crystal; space group; functional; exfoliation energy [meV/Å²]; exfoliation energy [meV/atom]; exfoliation energy from a better stacking [meV/Å²]; layer states at Fermi level [per eV per atom]; layer step in vacuum level [eV]
Pd3SrBa7; Cm, #8; r²SCAN+rVV10; 35.5; 228; 36.0; 0.85; 0.04